First-principles data

compound, space group, case, method, result
orthorhombic Ir1 Ni2 Se4, "Imma, #74", 193Ir Mössbauer spectrum, DFT-r2SCAN, quadrupolar splitting for Ir -1.45 mm/s; Ir-site V_zz -9.35 ×10²¹ V/m²; quadrupole asymmetry parameter for iridium 0.14
monoclinic Au2 Cs5, "C2/c, #15", 197Au Mössbauer spectrum, DFT-r2SCAN, quadrupolar splitting for Au 0.20 mm/s; Au-site V_zz 1.71 ×10²¹ V/m²; quadrupole asymmetry parameter for gold 0.80
orthorhombic Ir2 Ni1 V3, "Cmmm, #65", 193Ir Mössbauer spectrum, DFT-r2SCAN, quadrupolar splitting for Ir 0.79 mm/s; Ir-site V_zz 5.09 ×10²¹ V/m²; quadrupole asymmetry parameter for iridium 0.28
LiIrSb, P4/nmm, 193Ir Mössbauer spectrum, DFT-r2SCAN, quadrupolar splitting for Ir 0.84 mm/s; Ir-site V_zz 5.42 ×10²¹ V/m²; quadrupole asymmetry parameter for iridium 0.00
monoclinic Au1 H4 Rb5, "C2/m, #12", 197Au Mössbauer spectrum, r2SCAN+rVV10, quadrupolar splitting for Au -0.43 mm/s; Au-site V_zz -3.74 ×10²¹ V/m²; quadrupole asymmetry parameter for gold 0.68
monoclinic Au2 Bi2 K1 Rb3, "Pm, #6", 197Au Mössbauer spectrum, r2SCAN+rVV10, quadrupolar splitting for Au -4.70 mm/s; Au-site V_zz -44.3 ×10²¹ V/m²; quadrupole asymmetry parameter for gold 0.08
tetragonal Ga4 Ir1 Pt3 Sr2, "P-4m2, #115", 193Ir Mössbauer spectrum, DFT-r2SCAN, quadrupolar splitting for Ir 2.20 mm/s; Ir-site V_zz 14.3 ×10²¹ V/m²; quadrupole asymmetry parameter for iridium 0.00
cubic Au4 La1 Pd1, "F-43m, #216", 197Au Mössbauer spectrum, DFT-r2SCAN, quadrupolar splitting for Au -2.32 mm/s; Au-site V_zz -21.9 ×10²¹ V/m²; quadrupole asymmetry parameter for gold 0.00
orthorhombic Al4 Ir1 Ni1 Sr2, "Amm2, #38", 193Ir Mössbauer spectrum, DFT-r2SCAN, quadrupolar splitting for Ir 3.52 mm/s; Ir-site V_zz 22.5 ×10²¹ V/m²; quadrupole asymmetry parameter for iridium 0.30
Cs2KAu3As2, R-3m, 197Au Mössbauer spectrum, r2SCAN+rVV10, quadrupolar splitting for Au -5.40 mm/s; Au-site V_zz -50.7 ×10²¹ V/m²; quadrupole asymmetry parameter for gold 0.17
trigonal Ir1 Mn2 Te6, "P-31m, #162", 193Ir Mössbauer spectrum, r2SCAN+rVV10, quadrupolar splitting for Ir 0.57 mm/s; Ir-site V_zz 3.69 ×10²¹ V/m²; quadrupole asymmetry parameter for iridium 0.00
tetragonal Au1 Ba2 Ge1 Rh1, "P4/nmm, #129", 197Au Mössbauer spectrum, DFT-r2SCAN, quadrupolar splitting for Au -2.13 mm/s; Au-site V_zz -20.1 ×10²¹ V/m²; quadrupole asymmetry parameter for gold 0.00
Zr4Rh3Ir, I4/mmm, 193Ir Mössbauer spectrum, DFT-r2SCAN, quadrupolar splitting for Ir 0.25 mm/s; Ir-site V_zz 1.62 ×10²¹ V/m²; quadrupole asymmetry parameter for iridium 0.00
orthorhombic B2 Ir2 Rh1 Sc1, "Cmmm, #65", 193Ir Mössbauer spectrum, DFT-r2SCAN, quadrupolar splitting for Ir 1.47 mm/s; Ir-site V_zz 8.32 ×10²¹ V/m²; quadrupole asymmetry parameter for iridium 0.97
tetragonal Ca1 Ir1 La2 Sr1, "P4/mmm, #123", 193Ir Mössbauer spectrum, DFT-r2SCAN, quadrupolar splitting for Ir -5.73 mm/s; Ir-site V_zz -37.2 ×10²¹ V/m²; quadrupole asymmetry parameter for iridium 0.00
orthorhombic Fe1 Ir1 Y1, "Imma, #74", 193Ir Mössbauer spectrum, DFT-r2SCAN, quadrupolar splitting for Ir -3.95 mm/s; Ir-site V_zz -25.0 ×10²¹ V/m²; quadrupole asymmetry parameter for iridium 0.39
tetragonal Ca2 Ir1 Pd3 Si4, "P-4m2, #115", 193Ir Mössbauer spectrum, DFT-r2SCAN, quadrupolar splitting for Ir -0.38 mm/s; Ir-site V_zz -2.48 ×10²¹ V/m²; quadrupole asymmetry parameter for iridium 0.00
hexagonal As2 Ir1 Ti6, "P-62m, #189", 193Ir Mössbauer spectrum, DFT-r2SCAN, quadrupolar splitting for Ir 6.87 mm/s; Ir-site V_zz 44.6 ×10²¹ V/m²; quadrupole asymmetry parameter for iridium 0.01
orthorhombic Cu1 Ir1 La2 Mg4, "Amm2, #38", 193Ir Mössbauer spectrum, DFT-r2SCAN, quadrupolar splitting for Ir 5.35 mm/s; Ir-site V_zz 31.5 ×10²¹ V/m²; quadrupole asymmetry parameter for iridium 0.80
rhombohedral Au2 Ba1 Sn1, "R-3m, #166", 197Au Mössbauer spectrum, DFT-r2SCAN, quadrupolar splitting for Au 2.31 mm/s; Au-site V_zz 21.8 ×10²¹ V/m²; quadrupole asymmetry parameter for gold 0.00
hcp Au, P63/mmc, 197Au Mössbauer spectrum, DFT-r2SCAN, quadrupolar splitting for Au 0.18 mm/s; Au-site V_zz 1.74 ×10²¹ V/m²; quadrupole asymmetry parameter for gold 0.00
La3Ir2Sn4, C2/m, 193Ir Mössbauer spectrum, DFT-r2SCAN, quadrupolar splitting for Ir 2.06 mm/s; Ir-site V_zz 12.5 ×10²¹ V/m²; quadrupole asymmetry parameter for iridium 0.64
monoclinic Ag2 F7 Ir1, "C2/c, #15", 193Ir Mössbauer spectrum, DFT-r2SCAN, quadrupolar splitting for Ir -8.10 mm/s; Ir-site V_zz -52.3 ×10²¹ V/m²; quadrupole asymmetry parameter for iridium 0.18
monoclinic Au2 Cl3 I1 K6, "C2/m, #12", 197Au Mössbauer spectrum, r2SCAN+rVV10, quadrupolar splitting for Au 0.44 mm/s; Au-site V_zz 4.14 ×10²¹ V/m²; quadrupole asymmetry parameter for gold 0.23
rhombohedral Ir2 Pd1 Sc4 Zn1, "R-3m, #166", 193Ir Mössbauer spectrum, DFT-r2SCAN, quadrupolar splitting for Ir 0.04 mm/s
orthorhombic Al1 Au1 Ni2, "Pmmn, #59", 197Au Mössbauer spectrum, DFT-r2SCAN, quadrupolar splitting for Au 0.62 mm/s; Au-site V_zz 5.65 ×10²¹ V/m²; quadrupole asymmetry parameter for gold 0.51
HfTi2Ir2In3, Amm2, 193Ir Mössbauer spectrum, DFT-r2SCAN, quadrupolar splitting for Ir 2.38 mm/s; Ir-site V_zz 15.2 ×10²¹ V/m²; quadrupole asymmetry parameter for iridium 0.34
tetragonal Au1 Fe2 Pt3, "P4/mmm, #123", 197Au Mössbauer spectrum, DFT-r2SCAN, quadrupolar splitting for Au 0.20 mm/s; Au-site V_zz 1.91 ×10²¹ V/m²; quadrupole asymmetry parameter for gold 0.00
tetragonal Au1 Ge2 La1 Ni1, "P4/nmm, #129", 197Au Mössbauer spectrum, DFT-r2SCAN, quadrupolar splitting for Au -1.12 mm/s; Au-site V_zz -10.5 ×10²¹ V/m²; quadrupole asymmetry parameter for gold 0.00
orthorhombic ordered IrSn0.5Ge0.5, "Pmmn, #59", 193Ir Mössbauer spectrum, DFT-r2SCAN, quadrupolar splitting for Ir -3.90 mm/s; Ir-site V_zz -25.1 ×10²¹ V/m²; quadrupole asymmetry parameter for iridium 0.25
orthorhombic Ag1 Au1 La1, "Pmma, #51", 197Au Mössbauer spectrum, DFT-r2SCAN, quadrupolar splitting for Au 3.57 mm/s; Au-site V_zz 33.7 ×10²¹ V/m²; quadrupole asymmetry parameter for gold 0.04
orthorhombic Hf1 Ir1 Ti1 Zr1, "Imm2, #44", 193Ir Mössbauer spectrum, DFT-r2SCAN, quadrupolar splitting for Ir 3.17 mm/s; Ir-site V_zz 20.5 ×10²¹ V/m²; quadrupole asymmetry parameter for iridium 0.07